Computed values

| formula | space group | case | functional | remark | result |
|---|---|---|---|---|---|
| ScHfSbO6 | P312 | (10-11) surface | DFT-r2SCAN | - | surface energy 1.11 J m⁻² |
| Mg2GeSiN4 | No. 7 | - | G0W0 with spin-orbit coupling | - | computed band gap 5.49 eV |
| Co7Fe9 | No. 221 | - | DFT-r2SCAN | - | energy width of the hyperbolic regime 0.00 eV; chroma C* 2; L* value 77; a* (+ red, − green) 2; colour coordinate b* 0.0; lowest of the three principal plasma energies 6.57 eV |
| orthorhombic MgGeN2 | - | - | DFT-r2SCAN | - | r2SCAN phonon thermal conductivity in the a direction at room temperature from Boltzmann transport theory 62.63 W m⁻¹ K⁻¹; lattice thermal cond. κ_latt ∥ b (T = 300 K, r2SCAN, Boltzmann eq.) 66.15 W m⁻¹ K⁻¹; c-axis lattice thermal conductivity at room temperature from the Boltzmann transport equation with r2SCAN 67.66 W m⁻¹ K⁻¹; cutoff MFP giving half of the total lattice thermal conductivity at room temperature by the BTE with the r2SCAN meta-GGA 281.6 nm; isotropic average of the lattice thermal conductivity tensor at room temperature without isotopic disorder (phonon Boltzmann equation, r2SCAN meta-GGA) 72.29 W m⁻¹ K⁻¹; Γ_4ph/Γ_total of heat-carrying phonons at room temperature (r2SCAN, BTE) 1.9 % |
| UHf3N4 | R-3m | - | r2SCAN, from the optical spectrum | - | intraband plasma energy ħω_p 5.62 eV |
| Co2SrGe2 | No. 139 | - | r2SCAN+rVV10 | - | mean atomic volume 17.3 Å³ per atom |
| GaTi4C2 | No. 63 | - | r2SCAN+rVV10, for the best-conducting or the mean polarisation | above a zero of ε1 at 1.23 eV that is too damped to count | lowest plasmon excitation energy (polarization-averaged or polarized along the best-conducting direction) 18.90 eV |
| BiAgOTe | No. 129 | - | r2SCAN+rVV10 | - | ρ_calc 9.17 g/cm³; formation energy ΔEcp relative to the most competing phases 9 meV atom⁻¹; energy of cohesion 3.42 eV atom⁻¹ |
| LiSrSb | Pnma | - | DFT-r2SCAN | - | electronic contribution to the dielectric constant from r2SCAN 8.51 |
| GaZnPS | No. 160 | - | an optimally tuned hybrid (PBE-based, with a spin-orbit correction) | - | computed smallest vertical gap minus fundamental gap at the optimally tuned hybrid level 0.04 eV |
| InCuY | No. 189 | - | r2SCAN+rVV10 | - | total magnetic moment per atom 0.00 Bohr magnetons per atom |
| InNbS2 | P-6m2 | - | r2SCAN+rVV10 | - | second-largest principal plasma energy ħω_p as a fraction of the largest 1; solar absorptance αs (flat surface) 56 %; daylight transmittance at a film thickness of 200 nm 0.00 %; plasmonic FOM (−Re ε/Im ε) at 555 nm 0.00; R at 555 nm 43 %; polarization contrast in reflectance at 555 nm 15 points |